Computed values

- TeSeO₄ [P2₁]: optB88-vdW energy of formation -0.97 eV per atom
- GaInO₂ [R3̄m]: r2SCAN meta-GGA volume 12.7 Å³ per atom
- AlGaMo(001) surface [Amm2]: r2SCAN meta-GGA (remark: on the Al side of (001), next to Mo) barrier to splitting adsorbed H2 in r2SCAN 0.09 eV, energy of H2's fragments side by side in r2SCAN -0.71 eV, transition-state energy for splitting H2 in r2SCAN -0.59 eV
- RuZn₈Mg₃₁O₄₀ [P4/m]: r2SCAN meta-GGA volume 9.4 Å³ per atom
- Ba₄SbI₅ [Immm]: HSEsol calculated least direct gap 1.90 eV, density 4.61 g/cm³
- ReC (rhenium monocarbide) [Pm3̄m]: r2SCAN meta-GGA energy of formation 0.59 eV per atom
- aragonite CaCO3 [Pnma], (011) surface: r2SCAN meta-GGA surface energy 0.56 J/m² [experimental value: CaCO3 (R-3c): surface energy 0.23 J/m² (single crystal, solid-vapour)]
- PtNiFe₂ [I4/mmm]: r2SCAN meta-GGA (remark: the magnetic order is undecided) largest atomic moment 3.11 μB, magnetisation 1.63 T, size of the spin polarisation at Fermi level 54 % [experimental value: PtNiFe2 (L1_0, P4/mmm): saturation magnetisation 1.66 T (film on MgO, nominal 25 at.% Ni, SQUID magnetometry)]
- Na₆SeS₅(112̄0) surface [P31m]: r²SCAN+rVV10 (remark: may be polar) surface energy 0.51 J/m²
- orthorhombic lanthanum yttrium oxide(010) surface: r2SCAN meta-GGA surface energy 1.11 J/m²
- Na₂S·5H₂O(100) surface [Cmcm]: r2SCAN meta-GGA ionization potential 4.33 eV
- RhEr₂Si₃(110) surface [Fmmm]: r²SCAN+rVV10 surface energy 1.65 J/m²
- NaInSe2 [R-3m]: r2SCAN meta-GGA net moment 0.00 μB per atom
- FeGa₇BAs₉O₃₆ [C2]: r²SCAN+U density 4.13 g/cm³, energy above competing phases 15 meV/atom
- HgPd₅ [C2/m]: DFT-LDA volume 14.9 Å³ per atom
- CuCrO₄ (copper(II) chromate) [Imma]: r²SCAN+U calculated least direct gap 1.94 eV